Calculated properties

At the RPBE on r²SCAN geometries level, Ti solute in hexagonal TaN (tantalum nitride) [#189] (chemical potentials bounded by the elemental phases or spontaneous vacancy formation, competing compounds not considered) (remark: the same calculation in r2SCAN missed its lab check; may not be converged with the cell's size; this route is in doubt) shows an equilibrium activation energy of diffusion by Ta vacancies, from its most stable site (Ta-rich) of 5.99 eV and an equilibrium activation energy of diffusion by Ta vacancies, from its most stable site (N-rich) of 4.03 eV.
According to ωB97M-V/SMD//B3LYP-D4, the Si-O bond cleavage of Si(OH)₂F-OH by aqueous HF together with HCl (1 M pre-complexed etchant, +3 explicit H2O, associative route) (remark: this method missed its lab check) has an electronic energy of the product complex relative to the separated reactants of -81.8 kJ/mol.
At the HSE06 on r²SCAN geometries level, a Zn atom (bonded to 4 O; to 5 O without the defect; 3.32 Å from the defect) at an O vacancy holding two H (charge 0; as two H on metals; the missing O was bonded to 2 In and 2 Zn; nearest metals Zn at 1.9 Å, In at 2.2 Å, In at 2.5 Å, Zn at 2.7 Å and Zn at 3.6 Å) in amorphous In-Zn oxide (In:Zn = 1:5) (remark: such values missed their lab check; a learned potential made the glass) shows a quadrupole coupling C_Q of ⁶⁷Zn of 26.1 MHz.
At the r²SCAN+rVV10//rev-vdW-DF2 level, the reaction SiClN(C(CH3)(NCH3))(CH3)* → SiN(C(CH3)(NCH3))(CH3)* + Cl* on Co/Si-terminated CoSi2(110) (remark: the same calculation in rev-vdW-DF2 missed its lab check; the saddle is mainly another motion than the bond's breaking) shows an activation barrier from the adsorbed reactant of 1.04 eV.
According to r²SCAN on r²SCAN+rVV10 geometries, intact adsorbed MoO2Cl2 on AlN(0001), with OH on three in four of the top Al atoms and H2O on the rest (coverage 1.00 per nm²) (remark: the slab has an unscreened polarization field; the surface is metastable, as it has a lower form) has a shift of the vacuum level by the adsorbate (relative to the adsorbate-free surface) of 0.79 eV.
According to DD-r²SCAN, interstitial O neighboring Al at the Si position in 4H-SiC [#186] (lowest-energy structure taken separately for each charge) (remark: not checked against measurements) has a relaxation volume (charge +1, Fermi level at the valence band top) of 12.5 Å³, a relaxation volume (charge +1, Fermi level at the conduction band bottom) of 13.0 Å³, a slope of the formation energy with tensile biaxial strain in the (001) plane (charge +1, Fermi level at the valence band top) of -324 meV/%, a slope of the formation energy with tensile strain under uniaxial stress along [100] (charge +1, Fermi level at the valence band top, minimum over orientations) of -147 meV/% and a slope of the formation energy with tensile strain under uniaxial stress along [100] (charge +1, Fermi level at the valence band top, maximum over orientations) of -94 meV/%.
At the DD-r²SCAN level, C at the O position in α-Al₂O₃ (total magnetization (μB): 0 for q = +4, 1 for q = +3) (remark: it has rearranged away from the named sites; the same atoms are lower as another defect; an unsure charge correction; such values missed their lab check) shows a vertical emission energy if radiative (electron capture at charge +4) of 5.67 eV, a vertical photoionization energy (electron release from charge +3) of 9.58 eV, a vertical emission energy if radiative (hole capture at charge +3) of 0.57 eV and a vertical photoionization energy (hole release from charge +4) of 4.48 eV.
At the r²SCAN ΔSCF level, interstitial F neighboring Zr at the In position in bixbyite In₂O₃ (charge 0, on the In site with 6 O at 2.13 to 2.23 Å, atom: O with 1 Zr at 2.07 Å, 3 In at 2.08 to 2.61 Å and 1 F at 2.39 Å, 2.1 Å from the defect) (remark: such values missed their lab check) shows a core-level O 1s binding-energy shift (relative to the perfect crystal) of -0.40 eV, an initial-state part of the O 1s shift (relative to the perfect crystal) of -0.54 eV and a final-state (screening) part of the O 1s shift (relative to the perfect crystal) of 0.14 eV.
At the B3LYP-D4/C-PCM level, the first transition state (TS1) along the pathway by which HCl breaks the Sn–O bond of Sn(OH)₂F-OSn(OH)₃ (a cluster representing SnO₂) in water (3 further explicit waters, etchant at 1 mol/L, its parts already together, a path on which the metal first binds the new group; at this point: Sn-Cl forms) shows a Sn-O distance (bond to the leaving group) of 2.133 Å, a magnitude of the imaginary frequency of 86 cm-1, a Sn-Cl distance (forming bond) of 3.237 Å and an angle between the forming bond and the bond to the leaving group of 71 degrees.
At the ωB97M-V/SMD//B3LYP-D4 with no outer waters level, the aqueous conversion of [Co(C6H8N3O2)(H2O)3]⁺ (octahedral, quartet, ligand bound by 1 amine N, 1 carboxyl O and 1 ring N, protonated at ring N) to [Co(C6H8N3O2)(H2O)2]⁺ (square pyramidal, quartet, ligand bound by 1 amine N, 1 carboxyl O and 1 ring N, protonated at ring N) (balanced by liquid water; ligand, in any protonation state: L-histidinate) (remark: not checked against measurements) shows a standard Gibbs energy change at 25 °C of 15.4 kJ/mol.
According to r²SCAN+rVV10, the band of the Si-H stretch of SiH bonded to two Si and Sn (one mode per cell) at the reacting site after the step H* + H* → H2(g) (at neighbouring atoms of two dimers in one row (Si-H and Sn-H)) on H-terminated Si(001)-(2×1) (2.4 nm² surface cell) (remark: the product may have lower forms) has a harmonic wavenumber of 2136 cm-1, an anharmonic wavenumber (Morse estimate) of 2054 cm-1 and a harmonic wavenumber with D in place of H of 1536 cm-1.
At the harmonic transition-state theory on r²SCAN+rVV10//rev-vdW-DF2 level, the reaction of adsorbed Mo(CH₂CHCH₂)₄ with adsorbed O to give adsorbed Mo(CH₂CHCH₂)₃ and adsorbed CH₂CH(CH₂)O on Mo(110) pre-covered with 9.1 O atoms per nm² (supercell area of 1.75 nm²) (remark: the same calculation in rev-vdW-DF2 missed its lab check on clean surfaces' barriers; the barrier may be far too high, as the path may not begin at the reactant's lowest pose; the path's real top is probably higher; only an estimate, as no saddle converged; may be too fast, as any rise to the separated fragments isn't counted) shows a log10 of the forward rate constant in s⁻¹ (200 °C, per site at unit coverages) of -14.5, a log10 of the forward rate constant in s⁻¹ (300 °C, per site at unit coverages) of -9.5 and a log10 of the forward rate constant in s⁻¹ (400 °C, per site at unit coverages) of -6.1.
According to LAK on r²SCAN geometries, an O atom (bonded to 2 In and 1 Zn; 3.13 Å from the defect) at an O vacancy with one H 4.2 Å away (charge -1; as H on metal; the missing O was bonded to 2 In and 1 Zn; the metals nearest to the vacant site are In at 1.6 Å, In at 1.8 Å, Zn at 2.2 Å, Zn at 2.6 Å and In at 3.4 Å) in low-density amorphous structure of InGaZnO₄ at 5.24 grams per cubic centimetre (remark: such values missed their lab check; a learned potential made the glass; metals trap two of the electrons, and in HSE06 such forms are almost never as stable as charge +1) has a quadrupole coupling C_Q of ¹⁷O of 5.14 MHz.
According to DFT-r2SCAN, a silicon vacancy close to the Si(001)/HfO₂ interface (3.1 Å deep in Si, interface 1, top HfO₂/Si(001) interface) (remark: one site in one model; includes a wider rearrangement of the stack; the carrier is trapped on other atoms nearby; its rebonding leaves an atom further out short of a bond; the same calculation in HSE06 missed its lab check) has a transition level above valence band of Si (+2/+1) of 0.38 eV.
According to r²SCAN with semicore states, a Zn atom (bonded to 5 O at 1.93 to 2.24 Å) in a-In-Zn-O (cation ratio In:Zn = 1:2) (defect-free, melt-quenched sample 7) (remark: such values missed their lab check; a learned potential made the glass) has a quadrupole coupling C_Q of ⁶⁷Zn of -28.5 MHz.
According to RPBE, an isolated Mo adatom at the A-type step (square microfacet) of Pt(111) (remark: the same calculation in r2SCAN+rVV10 missed its lab check on metal adatoms; the adatom is metastable, as it's lower once it enters or rearranges the surface; functionals disagree on its spin) has an adsorption energy at the step's foot, from the free atom (negative if bound) of -5.339 eV.
At the DFT-HSE06 level, Zr at the Hf position neighboring Y at the Hf position in monoclinic HfO₂ [#14] (charge +1, spin 1, about C1 symmetry, nucleus: Y with 7 O at 2.16 to 2.37 Å, part of the defect, 2.37 Å from the atom with the most spin) shows a net spin on the atom (in its Voronoi cell) of -0.005 electrons, a net s spin on the atom (in its PAW sphere) of -0.001 electrons, a net p spin on the atom (in its PAW sphere) of -0.003 electrons, a net d spin on the atom (in its PAW sphere) of -0.008 electrons and a net f spin on the atom (in its PAW sphere) of 0.001 electrons.
At the DFT-PBEsol level, migration of the Au interstitial in AlAs (aluminum arsenide) (path: the lowest for long-range travel, charge +1) (remark: a rival form or path lies close; not checked against measurements) shows a migration volume (positive if pressure raises the barrier) of -3.2 Å³, a slope of the migration barrier with tensile biaxial strain in the (001) plane of 14 meV/%, a slope of the migration barrier with tensile strain under uniaxial stress along [110] (minimum over orientations) of 3 meV/% and a slope of the migration barrier with tensile strain under uniaxial stress along [110] (maximum over orientations) of 11 meV/%.
According to HSE06 ΔSCF on r²SCAN+rVV10 geometries, a surface Si atom (bonded to 4 O, and to N of the adsorbate; 1.0 Å below the adsorbate-free surface's top heavy atom) beside intact adsorbed Sn(NMe2)4 on dried amorphous SiO₂ surface with strained, exposed Si and a free OH density of 1.4 nm⁻² (areal coverage of 0.69 per square nanometer) (remark: its lab check passed, but had no case like this; one small patch, and a learned potential made the glass; the surface is metastable, as it has a lower form) has a core-level Si 2p3/2 binding energy (from the vacuum level of the adsorbate-free surface, calibrated to one measured line) of 108.65 eV and a core-level Si 2p3/2 binding-energy shift (relative to the substrate's own line) of -0.20 eV.
According to RPBE, In3 cluster adsorbed on clean TiC(100) (unreacted adsorbed state) (remark: the same calculation in r2SCAN+rVV10 missed its lab check) has an energy of the heaped or upright form less the flat-lying form of 0.64 eV.
At the G0W0@ωB97X-D3(BJ)//ωB97X-D3(BJ) level, gaseous ZrCpBr2 (name: dibromo(cyclopentadienyl)zirconium) (remark: not checked against measurements) shows a binding energy of occupied level 1 (counted from the highest, with levels of like energy grouped) of 7.0 eV, a binding energy of occupied level 2 (counted from the highest, with levels of like energy grouped) of 9.5 eV, a binding energy of occupied level 3 (counted from the highest, with levels of like energy grouped) of 10.0 eV, a binding energy of occupied level 4 (counted from the highest, with levels of like energy grouped) of 10.6 eV, a binding energy of occupied level 5 (counted from the highest, with levels of like energy grouped) of 10.6 eV and a binding energy of occupied level 6 (counted from the highest, with levels of like energy grouped) of 10.8 eV.
At the r²SCAN+rVV10 level, the band of the rock of CH3 bonded to Si (mixed with the antisymmetric Si-C stretch of CH3 bonded to Si; the 3rd highest in wavenumber of 3 such; 2 modes per cell) at the reacting site after the step O-H* + SiMe3(NMe2) → O-SiMe3* + HNMe2 on Ge(100)-(2×1) with coadsorbed OH and H (one pair per dimer, all OH along one edge of the dimer row) (1.3 nm² surface cell) (remark: the product may have lower forms) shows a share of the named motion in the band of 74 %.
At the r²SCAN ΔSCF on r²SCAN+rVV10 geometries level, an N atom (bonded to 2 C and Si, and to Zr of the surface; one of 2 alike) of intact adsorbed SiH(NMe2)3 on clean monoclinic ZrO₂(-111) surface (areal coverage of 0.75 per square nanometer) (remark: not checked against measurements) shows a core-level N 1s binding-energy shift (relative to N bonded to 2 C and Si in gaseous SiH(NMe2)3) of -0.82 eV, an initial-state part of the N 1s shift (relative to N bonded to 2 C and Si in gaseous SiH(NMe2)3) of 0.77 eV and a final-state (screening) part of the N 1s shift (relative to N bonded to 2 C and Si in gaseous SiH(NMe2)3) of -1.59 eV.
According to RPBE, an O₂Si≡Si• centre near the SiO₂/Si(110) interface (1.4 Å into the amorphous SiO2 from interface 1, total charge 0, reaction: Si• + HF → Si-F + H) (remark: one path at one site in one model; the released atom ends up bonded, not free; the climb out of an intermediate well exceeds this barrier; more than one step, with one saddle converged; not checked against measurements) has a forward barrier of 0.07 eV.